PBEsol run on Zn2Ge3O8 (C2/m) finished: heat of formation = -1.69 eV atom⁻¹